Calculated properties

At the r2SCAN + a Boltzmann size-effect model level, Cu3Au-type ZrIr3 ((110) single crystal, in-plane transport perpendicular to [001], fully diffuse surface scattering (p = 0)) (remark: not checked against measurements; its bulk resistivity comes from a calculation that missed its lab check) shows a 295 K resistivity of a 5 nm-thick film of 16.4 micro-ohm cm, a 295 K resistivity of a 10 nm-thick film of 13.1 micro-ohm cm and a 295 K resistivity of a 20 nm-thick film of 11.2 micro-ohm cm.
At the r2SCAN+rVV10 level, Sn-substituted perovskite SrTiO3 (7 Sn on Ti sites per 8 formula units) (one quasi-random supercell, stress: none, space group: P-1, pseudocubic axes: a ≤ b ≤ c) (remark: not checked against measurements) shows a lattice parameter a of 4.016 Å, a b-axis length of 4.021 Å, a unit-cell edge length c of 4.022 Å, a cell volume divided by the number of formula units of 64.95 Å3, a mean angle subtended at a shared anion by adjacent octahedral cations of 159.8 ° and a largest departure of a unit-cell angle from 90° of 0.1 °.
At the ωB97M-V//PBE0-D3(BJ) level, the gas-phase reaction Cu(hfac)2(NHMe2) → Cu(hfac)2 + HNMe2 (hfac: hexafluoroacetylacetonato) (remark: this method missed its lab check) shows a bond dissociation enthalpy, ΔH_298 of 85.4 kJ/mol, a Gibbs free energy of reaction at 298 K and 1 bar of 38 kJ/mol, a Gibbs free energy of reaction at 500 K and 1 bar of 5 kJ/mol and a Gibbs free energy of reaction at 700 K and 1 bar of -29 kJ/mol.
At the r2SCAN+rVV10 level, atomic Cl adsorbed on bare tetragonal SrTiO3(001), TiO2-ended (coverage of 0.83 × 10¹⁴ cm⁻²) (remark: a self-trapped state could be lower; the gap nearly closes, so it's sensitive to the cell and method; the real surface's reconstruction is left out) shows a deformation energy of the surface of 1.05 eV, an interaction energy of the strained adsorbate and surface in the distortion/interaction analysis of -2.92 eV, a non-local dispersion part of the adsorption energy of -0.11 eV, a zero-point energy change upon adsorption (ΔZPE) of 0.03 eV and a harmonic wavenumber of the highest-frequency adsorbate mode of 416 cm⁻¹.
At the transition-state theory on optB88-vdW//r2SCAN+rVV10 level, the reaction O-H* + HfCl4 → O-HfCl3* + HCl at a full inhibitor layer of butyl(dimethylamino)dimethylsilane (bound by SiMe2(nBu)(NMe2) + H* → SiC6H15* + C2H7N; 2.1 per nm²) on amorphous SiO2 with 4.1 OH/nm² (cell footprint 1.45 nm², gas pressure set to 10 Pa) (remark: not checked against measurements; an unconfirmed saddle; one patch of a glass that a learned potential made; the slab has a lower form; with estimated vibrations) shows an Arrhenius Ea of the reaction from the adsorbed state at 250 °C of 0.82 eV, a log10(k/s⁻¹) from the adsorbed state at 250 °C of 5.2, a log10 of the reverse rate constant in s⁻¹ at 250 °C of 11.9 and a log10 of the reactive uptake coefficient at 250 °C of -3.5.
At the ωB97M-V//PBE0-D3(BJ) level, the gas-phase reaction Sn(nPr)4 → Sn(nPr)3 + nPr shows a bond dissociation enthalpy, ΔH_298 of 283.1 kJ/mol, a Gibbs free energy of reaction at 298 K and 1 bar of 214 kJ/mol, a Gibbs free energy of reaction at 500 K and 1 bar of 166 kJ/mol and a Gibbs free energy of reaction at 700 K and 1 bar of 119 kJ/mol.
According to r2SCAN+rVV10, the reaction B-O + H2 → B-H + H-O of one molecule with one B-O bond in borophosphosilicate glass with three B and two P to 14 Si (modelled as Si28B6P4O75) (at one 1.37 Å bond picked for a low transition state, with the attacked B bonded to 3 O, and the leaving O to 1 B and 1 Si at an angle of 129° to the bond, in the product) (remark: the glass is a bond-switching model) has a net charge on the attacked B by Bader partitioning of 2.27 e, a Bader charge of the leaving oxygen of -1.48 e, an AIM charge on the attacking hydrogen atom from the reactant molecule of -0.65 e and a QTAIM charge of the transferred H atom of 0.69 e.
According to r2SCAN-D4//PBE0-D3(BJ), the gas-phase reaction Hf(MeCp)(OH)3 → Hf(MeCp)(OH)2 + OH (remark: not checked against measurements) has a bond dissociation enthalpy, ΔH_298 of 504.5 kJ/mol.
According to r²SCAN, a free-standing 1.98 nm diameter [110] nanowire of Al (Fm-3m) (55 atoms per repeat) (remark: not checked against measurements) has a per-atom excess energy E_exc vs. bulk (0 K) of 0.216 eV per atom and a (E − E_bulk)/A at 0 K (A the nominal surface area) of 1.08 J m-2.
At the harmonic transition-state theory on optB88-vdW//rev-vdW-DF2 level, the elementary step SiH3I* → SiH3* + I* on the Ni-terminated (100) surface of δ-Ni2Si (axes b < a < c) (remark: the same calculation in rev-vdW-DF2 missed its lab check on barriers; it probably has a faster way to split) shows a lg(k_fwd/s⁻¹) at 200 °C of 9.7, a lg(k_fwd/s⁻¹) at 300 °C of 10.3, a lg(k_fwd/s⁻¹) at 400 °C of 10.6, a log10 kb (s⁻¹ per site, unit coverages) at 300 °C of 3.5 and a log10 of the probability of reaction per surface impingement from the gas at 300 °C of 0.0.
According to B2GP-PLYP-D3(BJ)//ωB97X-D3(BJ), the gas-phase dissociative ionization e⁻ + InHMeCl → InMeCl + H⁺ + 2 e⁻ (remark: not checked against measurements) has a thermodynamic threshold (T = 0 K) of 16.35 eV.
At the B2GP-PLYP-D3(BJ)//ωB97X-D3(BJ) level, gaseous HfCp2(OH) (name: bis(cyclopentadienyl)(hydroxo)hafnium) (remark: not checked against measurements) shows a first vertical ionization energy of 5.51 eV and an IP_ad of 5.46 eV.
According to r2SCAN+rVV10, a gain peak (mostly the Ge-H stretch of GeH bonded to three Ge) in the infrared difference spectrum (after less before, reacting groups only, field normal to the surface, 20 cm-1 line width) of the step GeH4(g) → GeH3* + H* (at two bonded surface atoms (bare Ge and bare Ge)) on Ge(110) slab with H atoms on the remaining surface sites (1.4 nm² surface cell) (remark: the product may have lower forms) has a harmonic normal-mode frequency of 2043 cm⁻¹.
At the PBEsol level, ZrO2 in the polar orthorhombic Pca2_1 structure with Mo replacing 12.5% of the cations and 6.25% of the cation sites left empty for charge compensation (fully relaxed, one Zr26Mo4O64 SQS, uniform switching through the tetragonal P4_2/nmc structure) (remark: not checked against measurements; the tetragonal structure is distorted) shows a polarization switching barrier of 88.4 meV per formula unit, an energy of the polarization-reversed state with respect to the starting state, for a fixed dopant arrangement of 48.7 meV per formula unit and a Ps along c (ΔP/2) of 41.4 μC cm⁻².
According to r²SCAN, Ga on Y's site in cubic Y2O3 (Ia-3) (on the 8a site with 6 O neighbours at a mean 2.28 Å) (remark: this charge state isn't settled) has a Q_Bader(Ga), q = +3 of 1.91 e, a Q_Bader(Ga), q = 0 of 1.95 e and a Q_Bader(Ga), q = -2 of 0.73 e.
At the RPBE//rev-vdW-DF2 level, the C2H5 + O → CH3CH + OH reaction with all species adsorbed on Mo(321) shows an Ea relative to separately adsorbed reactants of 1.55 eV.
At the HSE06 on r2SCAN geometries level, 4H-SiC (P63mc) with Ge on 2.08% of the C sites (1.0×10²¹ cm⁻³) (periodic array of neutral dopants, site beside 4 Si (quasi-cubic), at the undoped r2SCAN lattice, site symmetry 3m, no spin-orbit coupling) (remark: not checked against measurements) shows a calculated host Eg without dopants of 3.136 eV.
At the BEEF-vdW on rescaled rev-vdW-DF2 geometries level, C substituting for one Ta atom at a depth of 1.3 Å in Al-terminated Al3Ta(110) (optimized geometry has C off its nominal site) (remark: the same calculation in rev-vdW-DF2 missed its lab check on pure metals) shows a formation energy of substitutional C at the Ta site with respect to CH4(g) − 2 H2(g) and Ta(s) of 4.55 eV and a segregation energy E_seg with respect to the same type of site at a depth of 4.0 Å (negative if this site is favoured) of -0.07 eV.
At the LAK + Boltzmann transport with a constant relaxation time level, cubic LiIrAl2 (#225) (structure optimized with r2SCAN) (remark: the same calculation in r2SCAN missed its lab check on Hall coefficients for a constant mean free path) shows an ordinary Hall coefficient R0 in the weak-field limit at 295 K (negative for electron-like carriers) of 0.742 ×10⁻¹⁰ m³/C.
At the transition-state theory on optB88-vdW//r2SCAN+rVV10 level, the reaction Ru(EtCp)2 → C14H17Ru* + H* (by C-H scission; Ru(EtCp)2 = bis(ethylcyclopentadienyl)ruthenium) at a full inhibitor layer of ethanol (bound by EtOH → C2H5O* + ½ H2; 5.4 per nm²) on bare Co(0001) slab (cell footprint 1.47 nm², gas pressure set to 10 Pa) (remark: not checked against measurements; a product has no bond to the surface, and might desorb; an unconfirmed saddle; the inhibitors move aside, over an unknown barrier; with estimated vibrations) shows a log10 of the reverse rate constant in s⁻¹ at 250 °C of 6.1.
At the r2SCAN+rVV10 on rescaled rev-vdW-DF2 geometries level, In substituting for one Ta atom at a depth of 1.2 Å in Si-terminated TaSi2(10-12) (optimized geometry has In off its nominal site) (remark: the same calculation in rev-vdW-DF2 missed its lab check on pure metals) shows a substitutional incorporation energy (In source: gaseous InH3 minus 3/2 H2, Ta sink: crystalline Ta) of -0.49 eV and a segregation energy E_seg with respect to the same type of site at a depth of 4.2 Å (negative if this site is favoured) of -3.12 eV.
According to r2SCAN + T-matrix and Boltzmann transport, the As_Ga defect in monoclinic gallium sesquioxide (octahedral Ga site, neutral charge state, defect concentration 1 × 10²⁰ cm⁻³, directionally averaged) (remark: this method missed its lab check) has a phonon thermal conductivity at 300 K with the defect's mass mismatch but unchanged force constants of 18.7 W/m·K and a lattice thermal conductivity κL at 300 K including only the force-constant perturbation of the defect of 16.7 W/m·K.
According to r²SCAN, lithium on a titanium site at an I2-type (0001) stacking fault in hexagonal titanium (Ti) (#194) (remark: not checked against measurements; this method probably overstates the magnetism) has a ΔE_seg (site adjacent to the fault plane, nearest position, negative = segregation favored) of -0.150 eV.
At the r²SCAN level, an In atom (bonded to 6 O; 3.95 Å from the defect) at an O vacancy holding one H (charge -1; as H on metal; the missing O was bonded to 3 In; nearest metals In at 1.4 Å, In at 1.9 Å, In at 2.3 Å, In at 3.1 Å and In at 3.8 Å) in amorphous In2O3 (a-In2O3) (remark: such values missed their lab check, which had only other elements; a learned potential made the glass; metals trap two of the electrons, and in HSE06 such forms are almost never as stable as charge +1) shows a C_Q(¹¹⁵In) of 22 MHz and an EFG asymmetry parameter η of 0.41.
At the PBEsol on rescaled r2SCAN geometries level, a free-standing 1.31 nm diameter [111] nanowire of Ag (Fm-3m) (55 atoms per repeat) shows a N(EF) of 0.324 states/(eV atom).
According to r2SCAN+rVV10//rev-vdW-DF2, the reaction RhH(CO)2* → RhH(CO)* + CO* on Rh(111) (remark: this method puts whole depositions too far uphill; the slab's lower magnetic state isn't used) has a reaction energy with each species adsorbed separately of 0.01 eV.
According to transition-state theory on rev-vdW-DF2//r2SCAN+rVV10, the reaction HfCp(NMe2)3 → C11H22HfN3* + H* (by C-H scission; HfCp(NMe2)3 = (cyclopentadienyl)tris(dimethylamido)hafnium) at a full inhibitor layer of CF3COOH (bound by CF3COOH → C2O2F3* + ½ H2; 6.3 per nm²), less one molecule per cell, on bare Ru(0001) slab (cell footprint 1.57 nm², gas pressure set to 10 Pa) (remark: not checked against measurements; with estimated vibrations) has a log10 of the reactive uptake coefficient at 250 °C of -20.5.
According to r²SCAN, a Zn atom (neighbours O at 1.97, 1.98, 2.13 and 2.27 Å; nearest metal In at 3.04 Å; 2.03 Å from the defect) at an O vacancy (charge +1; the missing O was bonded to 3 In and 1 Zn; nearest metals Zn at 2.0 Å, In at 2.1 Å, In at 2.5 Å, In at 3.0 Å and Zn at 3.6 Å) in amorphous In-Ga-Zn oxide (In:Ga:Zn = 4:2:3) (remark: not checked against measurements; a learned potential made the glass; it may ionize in a larger cell; the isotropic part lacks core polarization; this form is never the stable one in HSE06) has a contact hyperfine coupling to the Zn-67 nucleus of 113 MHz, a smallest-magnitude principal component of the zinc-67 hyperfine interaction of 109 MHz, an intermediate-magnitude principal value of the ⁶⁷Zn hyperfine tensor of 111 MHz and a ⁶⁷Zn hyperfine tensor eigenvalue of greatest magnitude of 118 MHz.
According to scalar-relativistic MP2, an isolated pair of neutral V and Hf atoms (lowest electronic state found, relative to the separate atoms) (remark: not checked against measurements; lacks spin-orbit coupling, which matters here; less sure, as one determinant describes the pair poorly; far from CCSD(T), as second order isn't enough) has an energy relative to the separated atoms at R = 1.5 Å of 3.208 eV and an energy relative to the separated atoms at R = 1.6 Å of -1.239 eV.
According to r²SCAN, an In atom (bonded to 4 O; to 5 O without the defect; 2.53 Å from the defect) at an O vacancy (charge 0; the missing O was bonded to 4 In; nearest metals In at 1.8 Å, In at 2.2 Å, In at 2.3 Å, In at 2.5 Å and In at 3.7 Å) in amorphous mixed oxide of indium, gallium and zinc in the atomic proportions 5:1:3 (remark: not checked against measurements; a learned potential made the glass; with the core hole its sign may differ) has a ΔEB(In 1s, initial state) with respect to the pristine-film In average of 0.60 eV and an initial-state chemical shift of the In 1s XPS binding energy from the same atom's defect-free value of 0.31 eV.
According to G0W0 from r2SCAN + r2SCAN relaxation energies, the C_Sc defect in monoclinic ordered Sc0.125Al0.875N (#8) (ordered phase of the alloy) (remark: a charge may not be stable; the host's gap may be too narrow; not converged with the cell's size; not checked against measurements) has a (0/−) acceptor level above the valence band of 4.40 eV.
According to CCSD(T)//PBE0-D3(BJ), the gas-phase reaction TeCl(NEtMe) → TeCl + NEtMe (remark: not checked against measurements; spin-orbit coupling is treated only roughly) has a bond dissociation enthalpy, ΔH_298 of 199.7 kJ/mol.